Computed values

With DFT (r2SCAN), we obtain for KNaMg2As2 [P4mm] a formation enthalpy of -0.81 eV per atom.

With r2SCAN+rVV10, we obtain for orthorhombic BiAg2Cs [Pmmn, No. 59] (lattice parameters set to CsNa2Bi values) an average DOS within approximately ±0.4 eV of the Fermi level of 0.165 states/eV per atom.

Calculations on tetragonal Mn2La2O3S2 [I4/mmm, No. 139] with DFT (r2SCAN) yield a largest atomic spin magnetic moment of 4.098 μB.

With DFT (PBEsol), we obtain for rhombohedral BiInTe2 [R3m, No. 160] a formation enthalpy of -0.19 eV per atom.